Formula  Case  Functional  Remark  Shortest Sn-Mo distance from the solute [Å]  Shortest Sn-C distance from the solute [Å]  Bader charge of the Sn solute [e]  Hirshfeld magnetic moment of the Sn solute [μB]  Voronoi volume of the Sn solute [Å³]
Sn at the coincidence interface of Mo(110) with two sheets of graphene  most stable site, one solute atom per 1.12 nm², matched at 16:22 surface cells, rotated by 6.2°, graphene strained by -0.1% and -2.6%  r²SCAN+rVV10  an idealized interface, with no sites tried inside the graphene  2.78  3.14  -0.14  0.00  18.0